DFT results

| Compound | System | Theory | Remark | Quadrupole coupling C_Q of ¹⁷O [MHz] |
|---|---|---|---|---|
| amorphous InGaZnO₄ cooled from the melt at 270 K/ps | O atom (bonded to 3 Ga; 2.94 Å from the defect) at an O vacancy holding two H (charge 0; as two H on metals; the missing O was bonded to 2 Ga and 1 Zn; nearest metals Zn at 1.8 Å, Ga at 2.0 Å, Ga at 2.2 Å, In at 3.6 Å and Zn at 3.7 Å) | LAK on r²SCAN geometries | such values missed their lab check; a learned potential made the glass; includes a lasting rearrangement of the glass | 5.93 |